Simulation summary

When the Ca-S pair (CaGa–SN) in GaN (0 charge state, C_3v configuration) is calculated with RPBE at r2SCAN's lattice, the mean separation of the defect's sulfur atom from 3 neighbouring gallium atoms is 2.226 angstrom.